the elementary step CH2CH* + * → CH2* + CH* on Ir(211) was studied in r2SCAN+rVV10//rev-vdW-DF2 (remark: not checked against measurements), where its reaction energy (each species adsorbed separately) equals -0.26 eV. the gas-phase reaction MnCl(CO)5 → Mn(CO)5 + Cl was studied in r2SCAN-D4//PBE0-D3(BJ), where its bond dissociation enthalpy at 298 K equals 298.0 kJ/mol. Within B3LYP-D4/C-PCM with 12 explicit outer waters, the dication [Pb(C2H7NO)(H2O)3]²⁺ in water (square pyramidal, singlet, ligand bound by 1 alcohol OH and 1 amine N, protonated at coordinated alcohol O; ligand, in any protonation state: ethanolamine) (remark: a structure keeps a stray imaginary mode) is found to have a mean bond length from Pb to the ligand's amine N of 2.490 Å, a mean bond length from Pb to the ligand's alcohol OH of 2.664 Å, a mean bond length from Pb to water of 2.596 Å, a number of hydrogen bonds donated to the outer waters of 9 and a number of hydrogen bonds accepted from the outer waters of 4. Hf(OMe)4 adsorbed on hydroxylated α-Al2O3(0001), with 15.3 bridging OH per nm² (coverage 0.73 per nm², intact) was studied in r2SCAN+rVV10, where its net Bader charge on the adsorbate equals -0.02 e and its vacuum level shift on adsorption equals 0.79 eV. The 24 Zn atoms in a-InGaZnO4 cooled at a rate of 270 × 10¹² K/s (defect-free, melt-quenched sample 8) was studied in r2SCAN (remark: not checked against measurements; a learned potential made the glass), where its standard deviation over atoms of the initial-state Zn 1s shift equals 0.29 eV, its lowest initial-state Zn 1s binding-energy shift (relative to their mean) equals -0.72 eV and its highest initial-state Zn 1s binding-energy shift (relative to their mean) equals 0.54 eV. the reaction SeCl(SH)(g) → Se(SH)(g) + Cl(g) was studied in CCSD(T)//ωB97X-D3(BJ) (remark: not checked against measurements), where its bond dissociation energy at 0 K equals 2.35 eV. H interstitial near the amorphous ZrO2/amorphous Al2O3 interface (on the a-Al2O3 side, 0.6 Å from interface 1, bonds: 1 O at charge +1, 2 Zr at charge -1) was studied in HISS (remark: one site in one model; the same calculation in HSE06 missed its lab check), where its transition level above valence band of amorphous ZrO2 (+1/-1) equals 4.35 eV. a free-standing (01-11) film of 6 cation layers cut from hexagonal (P-3m1) La2O3 (indexing cell 3.9 × 3.9 × 6.1 Å, surface cell 2×1, H2O coverage per face: 1 per 55 Å²) was studied in r2SCAN on r2SCAN+rVV10 geometries (remark: the same calculation in r2SCAN+rVV10 missed its lab check), where its surface energy (mean of both faces, relative to the crystal and free H2O at 0 K) equals 0.28 J/m2 and its energy change from the bare film (per H2O taken up, negative if favorable) equals -1.616 eV. Interstitial F in Al3Sc (Pm-3m) (most stable site, F next to 3 Al and 1 Sc) was studied in r2SCAN, where its Bader charge of F equals -1.10 e and its Bader volume of F equals 10.4 Å³. SiH2(NEt2)2 adsorbed on bare Ru(0001) (adsorbed without dissociation, 0.63/nm²) was studied in vdW-DF2 (remark: the same calculation in r2SCAN+rVV10 missed its lab check; at best metastable, as a reacted form is lower in r2SCAN+rVV10), where its adsorption energy (negative if bound) equals -0.85 eV. the reaction NH2* + O* → NH* + OH* on Si-terminated TaSi2(10-12) was studied in optB88-vdW//rev-vdW-DF2 (remark: the same calculation in rev-vdW-DF2 missed its lab check; the surface itself rearranges; the barrier may be too low, as DFT didn't follow the whole path), where its activation barrier from the separately adsorbed reactants equals 1.17 eV. the aqueous cleavage of the Si-O bond of Si(OSiH3)F2-OSiH3 (a cluster model of SiO2) by water (helped by acetic acid) (with 3 extra explicit water molecules and 1 M etchant, via an associative route) was studied in LC-ωPBE-D3(BJ)/SMD//B3LYP-D4 (remark: this method missed its lab check), where its Gibbs energy of the third intermediate relative to the separated reactants (adduct, 25 °C) equals 38.9 kJ/mol, its Gibbs energy of the fourth transition state relative to the separated reactants (Si-O breaks, 25 °C) equals 43.2 kJ/mol and its Gibbs energy of the product complex relative to the separated reactants (25 °C) equals 29.6 kJ/mol.